Task: estimate the PBEsol result for MnPd5 (space group P-62m).
Answer: ρa(300 K) 13 micro-ohm cm and ρc(300 K) 17 micro-ohm cm